## thermal (plasma-free) ALD of Co on Co(0001), Co(CH2CHCH2)(CO)3 + CH3CH(CH3)OH chemistry, doses: 10 Pa for 2 s then 100 Pa for 10 s, with 5 s purges
a mean-field microkinetic model on r2SCAN+rVV10//rev-vdW-DF2 (worse than guessing on published processes) results
remark: this model missed its lab check; the model has no sink for the precursor's carbon, so any that stays limits growth; saturation is unsure, as dense layers rebuild the surface; no growth of Co, with solid C favoured; that may be false, as this functional puts deposition too far uphill
net Co gain per ALD cycle at a substrate temperature of 100 °C: 0.00 atoms/nm²

## quartz (SiO2) (space group #154), O(i)-S(O) associate, charge -1, spin 1/2, about C1 symmetry, nucleus: O with 2 Si at 1.61 to 1.62 Å, 2.8 Å from the atom with the most spin
r2SCAN on HSE06 geometries results
remark: this charge is never the stable one; in a test radical the isotropic part was over 25% off the all-electron value
isotropic ¹⁷O HFCC: -6.50 MHz
¹⁷O dipolar hyperfine coupling T (A∥ = a_iso + 2T): -2.85 MHz

## gaseous ReO2Me, name: methyldioxorhenium
binary-encounter-Bethe (BEB) theory on G0W0 levels//ωB97X-D3(BJ) results
remark: not checked against measurements
total ionisation cross section σ_ion for 70 eV electrons: 11.1 Å²
total ionisation cross section σ_ion for 100 eV electrons: 11.1 Å²
total ionisation cross section σ_ion for 200 eV electrons: 9.18 Å²
total ionisation cross section σ_ion for 500 eV electrons: 5.59 Å²
total ionisation cross section σ_ion for 1000 eV electrons: 3.44 Å²

## CH3OH adsorbed on the Si/Ti-terminated Ti5Si3(0001) surface
RPBE//rev-vdW-DF2 results
remark: the same calculation in rev-vdW-DF2 missed its lab check on binding energies; the program warned about an electronic state
harmonic Gibbs free energy of adsorption at 10 Pa and 200 °C: 0.68 eV
harmonic Gibbs free energy of adsorption at 10 Pa and 300 °C: 0.91 eV
harmonic Gibbs free energy of adsorption at 10 Pa and 400 °C: 1.14 eV